With r2SCAN, we obtain for an O atom (neighbours Zn at 2.05 Å (which has 4 O), In at 2.06 Å (5 O), In at 2.10 Å (4 O), Zn at 2.16 Å (5 O); 3.43 Å from the defect) at an O vacancy holding one H (charge 0; as H on metal; the missing O was bonded to 2 In and 1 Ga; nearest metals In at 1.9 Å, Ga at 2.0 Å, In at 2.2 Å, Zn at 3.9 Å and Zn at 3.9 Å) in amorphous InGaZnO4 of low density (5.53 g/cm³) (remark: a learned potential made the glass; this form is never the stable one in HSE06) an integrated s spin density within the atom's PAW sphere of 0.005 electrons and a p-orbital spin population in the atom's PAW sphere of 0.057 electrons.
Calculations on a Zn atom (neighbours O at 1.90, 1.95 and 2.09 Å; nearest metal Zn at 2.66 Å; 1.29 Å from the defect) with the most spin in its sphere at an O vacancy (charge +1; the missing O was bonded to 1 In and 3 Zn; nearest metals Zn at 1.3 Å, Zn at 1.7 Å, Zn at 2.3 Å, In at 2.6 Å and Zn at 3.3 Å) in amorphous In-Zn mixed oxide with a molar In-to-Zn ratio of 1:5 with HSE06 on r2SCAN geometries (remark: a learned potential made the glass; it may ionize in a larger cell; this form is never the stable one in HSE06) yield an integrated s spin density within the atom's PAW sphere of 0.063 electrons, a p-orbital spin population in the atom's PAW sphere of 0.052 electrons and a d component of the site-projected spin magnetisation (PAW sphere) of 0.007 electrons.
Calculations on an O atom (neighbours In at 2.10 Å (which has 6 O), In at 2.12 Å (4 O), In at 2.18 Å (6 O); 3.3 Å from the defect) at an O vacancy (charge +1; the missing O was bonded to 2 In and 2 Zn; nearest metals Zn at 1.9 Å, In at 2.0 Å, In at 2.1 Å, Zn at 2.3 Å and Zn at 3.1 Å) in amorphous In-Zn mixed oxide with a molar In-to-Zn ratio of 1:1 with HSE06 on r2SCAN geometries (remark: a learned potential made the glass; it may ionize in a larger cell; this form is never the stable one in HSE06) yield an integrated s spin density within the atom's PAW sphere of 0.004 electrons and a p-orbital spin population in the atom's PAW sphere of 0.051 electrons.
With r2SCAN, we obtain for an O atom (neighbours Ga at 1.85 Å (which has 4 O), Ga at 1.88 Å (3 O), In at 2.12 Å (5 O); 3.18 Å from the defect) at an O vacancy (charge +1; the missing O was bonded to 2 Ga and 1 Zn; nearest metals Ga at 1.8 Å, Zn at 2.1 Å, Ga at 2.2 Å, Zn at 2.8 Å and Ga at 3.2 Å) in amorphous 2:3:1 indium-gallium-zinc oxide (remark: a learned potential made the glass; it may ionize in a larger cell; this form is never the stable one in HSE06) an integrated s spin density within the atom's PAW sphere of 0.010 electrons and a p-orbital spin population in the atom's PAW sphere of 0.038 electrons.
With LAK on r2SCAN geometries, we obtain for an O atom (neighbours Zn at 2.03 Å (which has 4 O), In at 2.14 Å (5 O), In at 2.15 Å (6 O), In at 2.26 Å (4 O); 3.28 Å from the defect) at an O vacancy holding one H (charge 0; as H on metal; the missing O was bonded to 2 In, 1 Ga and 1 Zn; nearest metals In at 1.7 Å, Zn at 1.9 Å, Ga at 2.5 Å, In at 2.7 Å and Zn at 3.9 Å) in amorphous In-Ga-Zn oxide (In:Ga:Zn = 1:2:1) (remark: a learned potential made the glass; this form is never the stable one in HSE06) an integrated s spin density within the atom's PAW sphere of 0.006 electrons and a p-orbital spin population in the atom's PAW sphere of 0.053 electrons.
With LAK on r2SCAN geometries, we obtain for a Ga atom (neighbours O at 1.82, 1.85, 1.87 and 1.87 Å; nearest metal Ga at 3.02 Å; 4.5 Å from the defect) at an O vacancy holding one H (charge 0; as H on metal; the missing O was bonded to 2 Ga and 1 Zn; nearest metals Ga at 1.8 Å, Zn at 2.0 Å, Ga at 2.2 Å, Ga at 2.6 Å and Ga at 2.8 Å) in amorphous Ga-Zn oxide (Ga:Zn = 5:1) (remark: a learned potential made the glass; this form is never the stable one in HSE06) an integrated s spin density within the atom's PAW sphere of 0.004 electrons, a p-orbital spin population in the atom's PAW sphere of 0.003 electrons and a d component of the site-projected spin magnetisation (PAW sphere) of 0.001 electrons.
Calculations on a Zn atom (neighbours O at 1.92, 1.93 and 1.93 Å; nearest metal Zn at 2.91 Å; 2.05 Å from the defect) at an O vacancy (charge +1; the missing O was bonded to 4 Zn; nearest metals Zn at 1.8 Å, Zn at 2.0 Å, Zn at 2.1 Å, Ga at 2.9 Å and Zn at 3.0 Å) in amorphous Ga-Zn mixed oxide with a molar Ga-to-Zn ratio of 1:2 with LAK on r2SCAN geometries (remark: a learned potential made the glass; this form is never the stable one in HSE06) yield an integrated s spin density within the atom's PAW sphere of 0.010 electrons, a p-orbital spin population in the atom's PAW sphere of 0.015 electrons and a d component of the site-projected spin magnetisation (PAW sphere) of 0.008 electrons.
With LAK on r2SCAN geometries, we obtain for an O atom (neighbours Ga at 1.82 Å (which has 3 O), Ga at 1.88 Å (4 O), Zn at 2.03 Å (3 O); 2.59 Å from the defect) at an O vacancy (charge +1; the missing O was bonded to 2 Ga and 2 Zn; nearest metals Ga at 1.9 Å, Zn at 1.9 Å, Zn at 2.5 Å, Zn at 3.0 Å and Ga at 3.1 Å) in amorphous Ga-Zn mixed oxide with a molar Ga-to-Zn ratio of 1:1 (remark: a learned potential made the glass; this form is never the stable one in HSE06) an integrated s spin density within the atom's PAW sphere of 0.010 electrons and a p-orbital spin population in the atom's PAW sphere of 0.077 electrons.
Calculations on an O atom (neighbours Ga at 1.82 Å (which has 3 O), Zn at 1.99 Å (4 O), Zn at 2.12 Å (4 O), In at 2.28 Å (6 O); 3.05 Å from the defect) at an O vacancy (charge +1; the missing O was bonded to 1 In and 2 Ga; nearest metals Ga at 1.8 Å, In at 2.3 Å, Ga at 3.0 Å, Zn at 3.1 Å and Ga at 3.4 Å) in amorphous 1:1:2 indium-gallium-zinc oxide with LAK on r2SCAN geometries (remark: a learned potential made the glass; it may ionize in a larger cell; this form is never the stable one in HSE06) yield an integrated s spin density within the atom's PAW sphere of 0.005 electrons and a p-orbital spin population in the atom's PAW sphere of 0.037 electrons.
Calculations on an In atom (neighbours O at 2.11, 2.11, 2.14, 2.17 and 2.19 Å; H at 2.40 Å; nearest metal In at 3.16 Å; 2.4 Å from the defect) at interstitial H (charge 0; as H on metal; nearest metals In at 2.4 Å, Zn at 2.7 Å, Zn at 2.8 Å, Zn at 3.0 Å and In at 3.1 Å) in amorphous In-Ga-Zn oxide (In:Ga:Zn = 3:1:2) with HSE06 on r2SCAN geometries (remark: a learned potential made the glass; the structure isn't a minimum in HSE06; this form is never the stable one in HSE06) yield an integrated s spin density within the atom's PAW sphere of -0.007 electrons, a p-orbital spin population in the atom's PAW sphere of -0.004 electrons and a d component of the site-projected spin magnetisation (PAW sphere) of 0.005 electrons.
With LAK on r2SCAN geometries, we obtain for an O atom (neighbours Zn at 1.98 Å (which has 4 O), Zn at 2.06 Å (5 O), Zn at 2.08 Å (4 O), In at 2.36 Å (4 O); 2.64 Å from the defect) at an O vacancy (charge +1; the missing O was bonded to 1 In and 3 Zn; nearest metals In at 1.9 Å, Zn at 2.0 Å, Zn at 2.1 Å, Zn at 2.3 Å and Zn at 3.4 Å) in amorphous In-Zn mixed oxide with a molar In-to-Zn ratio of 1:3 (remark: a learned potential made the glass; it may ionize in a larger cell; this form is never the stable one in HSE06) an integrated s spin density within the atom's PAW sphere of 0.007 electrons and a p-orbital spin population in the atom's PAW sphere of 0.064 electrons.
With HSE06 on r2SCAN geometries, we obtain for a Ga atom (neighbours O at 1.82, 1.83 and 1.88 Å; nearest metal Ga at 3.04 Å; 1.84 Å from the defect) with the most spin in its sphere at an O vacancy (charge +1; the missing O was bonded to 1 Ga and 2 Zn; nearest metals Ga at 1.8 Å, Zn at 2.0 Å, Zn at 2.2 Å, In at 2.9 Å and Ga at 3.4 Å) in amorphous In-Ga-Zn oxide (In:Ga:Zn = 5:1:3) (remark: a learned potential made the glass; this form is never the stable one in HSE06) an integrated s spin density within the atom's PAW sphere of 0.049 electrons, a p-orbital spin population in the atom's PAW sphere of 0.074 electrons and a d component of the site-projected spin magnetisation (PAW sphere) of 0.012 electrons.